First-principles data

| Crystal | Symmetry | Case | Theory | Remark | Substitution energy [eV] |
|---|---|---|---|---|---|
| Ga₃AlPAs₃ | Pmm2 | Sn at the Ga position (Sn_Ga) (next to 3 As and 1 P), 1 in 12 | r2SCAN+D3(BJ) | - | 1.92 |
| 2H-ScCuO2 | P63/mmc | Ge substituting for O, 1 in 16 | PBEsol | - | 6.76 |
| Pd2ZnIn | P4/mmm | Hg substituting for In, 1 in 8 | r2SCAN+SOC | doubtful: it includes the strain energy of another functional's geometry | 0.46 |
| ZrZnInAl | Pmmm | Pb at the In position (Pb_In), 1 in 8 | BEEF-vdW | doubtful: it includes the strain energy of another functional's geometry | 0.99 |